1. tetragonal Sr3Ti2O7(001) grown on monoclinic Sc2Si2O7(110): r2SCAN+rVV10 with HSE06 band edges VBM of Sr3Ti2O7 relative to Sc2Si2O7 0.99 eV, CBM of Sr3Ti2O7 relative to Sc2Si2O7 -1.94 eV